{"formula": "hexagonal HfS4W", "sg": "P-6m2", "case": "(0001)-plane biaxial strain: +1.6%", "xc": "HSE", "remark": "doubtful: the step to a band edge, which was taken from another method's bands, may not hold here", "calculated band gap [eV]": 0.0}
{"formula": "rhombohedral B6Co2Dy5", "sg": "R-3m", "xc": "GGA-PBE", "volume [Å³ per atom]": 15}
{"formula": "CsCl-type AlSc", "case": "(001)-plane biaxial strain: +1.2%", "xc": "PET-OMAD-S (machine-learned potential)", "volume [Å³ per atom]": 19}
{"formula": "monoclinic Hf3O8V", "sg": "C2/m", "xc": "SCAN", "magnetic moment [μB per atom]": 0.1}